First-principles data

With PET-OMat-S (machine-learned potential), we obtain for the neutral Mg vacancy in Mg2Zr2Ti (No. 139) (pure-element reservoirs, 65-atom supercell) an E_form of 1.23 eV.
Calculations on the neutral Pt vacancy in PtAl3 (No. 63) (32-atom supercell, Al-rich conditions) with HSE (remark: doubtful: it includes the strain energy of another functional's geometry) yield an E_form of 1.24 eV.